DFT results

## hydroxylated monoclinic ZrO2(-111), with 4.5 bridging OH per nm², Cl atom (in Cl3Ti; bonded to Ti) of the adsorbed product of the step O-H* + TiCl4 → O-TiCl3* + HCl, coverage 0.75 per nm²
r²SCAN ΔSCF on r²SCAN+rVV10 geometries results
remark: not checked against measurements; the product may have lower forms
Cl 2p3/2 core-electron binding energy shift (ΔCEBE) relative to Cl bound to Ti in an isolated TiCl4 molecule: -3.30 eV
initial-state contribution to the Cl 2p3/2 core-level shift relative to Cl bonded to Ti in gas-phase TiCl4: -2.24 eV
electronic relaxation part of the chlorine 2p3/2 XPS shift, referenced to Cl attached to Ti in TiCl4 vapour: -1.06 eV

## clean NiAl(110) surface, Cl atom (bonded to W) of intact adsorbed WOCl4, adsorbed at an areal density of 1.08/nm²
r²SCAN ΔSCF on r²SCAN+rVV10 geometries results
remark: not checked against measurements; partly dissociated, with a bond stretched by over 18%; a charge-transfer final state, so the main line may lie higher
Cl 2p3/2 BE shift (after adding the work function of the surface without adsorbates, reference: Cl attached to W in WOCl4 vapor): -3.40 eV
Cl 2p3/2 BE shift due to final-state effects, referenced to Cl bound to W in WOCl4 vapor (WF of the adsorbate-free surface added to the BE): -2.17 eV